Rb2Pr2PaSe6 (C2/m) by r²SCAN+rVV10 (remark: 4f levels left out) → E_hull 20 meV/atom, density 5.00 g/cm3, non-4f contribution to the total magnetic moment 1 μB per formula unit, formation energy with SOC -1.888 eV/atom